Computed values

According to r2SCAN, scheelite-type zirconium orthogermanate has a density-of-states mass of the electrons of 3.90 mₑ, an electron mass in the lightest direction of 0.92 mₑ, an electron mass in the heaviest direction of 3.70 mₑ, an electrons' distance to the next band at their edge of 0.51 eV, a density-of-states mass of the holes of 9.18 mₑ and a hole mass in the lightest direction of 2.27 mₑ.